Computed values

At the r2SCAN level, a neutral O interstitial in Hf8CN5 in Cm, No. 8 (28-atom simulation cell, with respect to the elemental phases) (remark: doubtful) shows a defect formation energy of -5.24 eV.

At the optB88-vdW level, the (110) surface of Hf2MnRh in P4/mmm (11.2 Å film) shows a net moment of 0.20 μB/atom.

At the LDA level, a Cs2MoOBr5(1 0 0) slab in I4mm, No. 107 (3.7 Å slab) (remark: doubtful: it includes the strain energy of another functional's geometry) shows a surface energy of 0.17 J/m2.

According to PBEsol, NbVO4 in Pmc21, No. 26 has a density of states within about 0.4 eV of the Fermi level of 0.552 states/eV per atom, a spin polarisation near the Fermi level of 77.92 % and a largest spin moment on one atom of 1.359 μB.